Within r2SCAN+rVV10, neutral N at an interstitial site in BaPtPd<sub>2</sub> (space group C2/m, No. 12) (36-atom cell, from the pure elements) (remark: doubtful: it includes the strain energy of another functional's geometry) is found to have a defect formation energy of 1.10 eV.
A sheet of UO2F2 (space group R-3m) (1 layer) was studied in r2SCAN, where its electron affinity χ equals 6.40 eV.